Calculated properties

[r2SCAN with a full core hole] InGaZnO4 in the amorphous phase, O atom (neighbours Zn at 1.94 Å (which has 4 O), Zn at 1.95 Å (4 O), Zn at 2.06 Å (5 O), In at 2.51 Å (6 O); 3.32 Å from the defect) at an O vacancy (charge 0; the missing O was bonded to 2 In and 2 Zn; nearest metals In at 1.7 Å, Zn at 1.8 Å, In at 2.4 Å, Ga at 3.0 Å and Zn at 3.5 Å), 1 eV broadening, energy scale calibrated to ZnO's measured peak (remark: not checked against measurements; a learned potential made the glass; includes a lasting rearrangement of the glass): peak cross-section of the O K-edge absorption (1st of 2 peaks) = 0.85 Mb, peak cross-section of the O K-edge absorption (2nd of 2 peaks) = 1.04 Mb